First-principles data

* Ti2SiGe [C2/m]: PBE cell volume per atom 15.5 A^3/atom